Calculated properties

r²SCAN run on α-tellurium dioxide (P41212), Au(i) center finished: nearest-neighbour Au–O distance, charge state +3 = 1.98 Å, nearest-neighbour Au–O distance, charge state +2 = 2.03 Å, nearest-neighbour Au–O distance, charge state +1 = 1.99 Å, nearest-neighbour Au–O distance, charge state -1 = 2.10 Å
r²SCAN run on Ga-Zn-O in the amorphous phase (Ga:Zn at. ratio 1:2), Ga atom (bonded to 4 O; 3.30 Å from the defect) at interstitial H (charge -1; as a hydroxyl; nearest metals Ga at 2.5 Å, Zn at 2.6 Å, Ga at 2.7 Å, Zn at 2.7 Å and Zn at 2.7 Å) (remark: not checked against measurements; a learned potential made the glass; metals trap two of the electrons, and in HSE06 such forms are almost never as stable as charge +1; without the cell's charged background, about 0.2 eV higher per unit of positive charge; with the core hole its sign may differ) finished: Ga 1s binding energy shift in the initial-state approximation, relative to the Ga mean in the pristine film = 0.36 eV, Ga 1s binding energy shift without final-state effects, relative to the same atom in the absence of the defect = -0.21 eV
r2SCAN+rVV10 run on α-AlF3(01-12) at its sixfold site, reaction Al* + 3 F* + 2 PEt3(g) → Al vacancy + AlF3(PEt3)2(g) at a top Al atom (originally bonded to 6 F), 1.92 nm² cell (remark: not checked against measurements) finished: total reaction energy per atom removed = 3.29 eV
r²SCAN run on In-Zn-O in the amorphous phase (In:Zn at. ratio 1:5), Zn atom (bonded to 2 O and 1 H; to 4 O without the defect; 1.73 Å from the defect) at interstitial H (charge -1; as H on metal; nearest metals Zn at 1.7 Å, Zn at 1.7 Å, Zn at 1.9 Å, Zn at 3.1 Å and Zn at 3.2 Å) (remark: such values missed their lab check; a learned potential made the glass; usually not the lowest form at this charge) finished: ⁶⁷Zn quadrupolar coupling constant C_Q = 46.8 MHz, quadrupolar asymmetry parameter η_Q = 0.89